Calculated properties

| Crystal | Symmetry | System | Functional | Energy relative to the unstrained cell [meV/atom] | Mean in-plane stress, positive in tension [GPa] |
|---|---|---|---|---|---|
| Hf3TiN4 | Cmmm | -2% biaxial strain in the (100) plane | MACE-MPA-0 (machine-learned potential) | 14.13 | -10.39 |